Calculated properties

compound  symmetry  system  theory  density of states within about 0.4 eV of the Fermi level [states/eV per atom]
orthorhombic NbReS$_{2}$Te$_{2}$  #44  neutral S vacancy (next to 2 Nb and 1 Re), 36-atom cell  PBEsol  0.537